First-principles data

crystal & symmetry & case & theory & ΔE_sub [eV] \\
\hline
HfNbSnS6 & P3m1 & Ti on the Hf site, substitution level 1/4 & r2SCAN+D3(BJ) & 0.94 \\